DFT (PBEsol) predicts that NiPtAg2O4 (P2/m) (+1.5% uniaxial strain along [010]) has a lowest optical phonon frequency at Γ (imaginary shown as negative) of 14.67 cm^-1.

MACE-MPA-0 (machine-learned potential) predicts that orthorhombic Zr₂Mg₂SrO₇ (Imm2) has a lowest optical phonon frequency at Γ (imaginary shown as negative) of 89.05 cm^-1.